Simulation summary

formula  symmetry  functional  remark  formation energy from the elements [eV/atom]
MgHg4Se5  I-4  DFT-LDA  doubtful: it includes the strain energy of another functional's geometry  -0.40
Fe3GaSb2  P6/mmm  BEEF-vdW  -  0.07
InAlAsSb  P-4m2  DFT (PBEsol)  -  -0.17
Ti5Sn  Cmmm  HSE06 hybrid DFT  -  -0.20
RhCu2Al2  P3m1  MS2  doubtful: it includes the strain energy of another functional's geometry  -0.34
K3TaSeTe3  R3m  MACE-MPA-0 (machine-learned potential)  -  -0.90
Mn2Cd2SSe3  R3m  DFT (PBEsol)  not the ground state  -0.37
Zr4ZnAg3In4  Imm2  HSE06 hybrid DFT  -  -0.26
PdInAgCu  P4mm  optB88-vdW  -  -0.06
Hf2MoRu  P4/mmm  PET-OMAD-S (machine-learned potential)  -  -0.35
CaAu2  Imma  r2SCAN+D3(BJ)  doubtful: it includes the strain energy of another functional's geometry  -0.75
Cu2HgGeTe3Se  Cm  DFT-LDA  doubtful: it includes the strain energy of another functional's geometry  -0.10
MgCdSi2P4  I-4  DFT (PBEsol)  -  -0.32
ZnCo2Ga  Fm-3m  r2SCAN meta-GGA  -  -0.07
MgCuZn2  P63/mmc  PET-MAD-S 1.6 (machine-learned potential)  -  -0.09
AgAuAl2O4  P-6m2  SCAN  -  -2.22
Ir2Cu2Ni  R-3m  HSE06 hybrid DFT  -  0.07
Ag2CdZn3AlGaS8  P1  r2SCAN meta-GGA  -  -0.87
Cd2Zn3S2Se3  R3m  DFT-LDA  -  -0.61
Cd2Be2SeTe3  P3m1  PET-OMat-S (machine-learned potential)  -  -0.34
Cu2AuSbSe4  I-42m  DFT (PBEsol)  -  -0.08
La2CuZnAl6  P4mm  LAK  -  -0.50
BiYO3  R-3  DFT-LDA  -  -2.73
IrPdSi2  Pmn21  DFT (PBEsol)  -  -0.71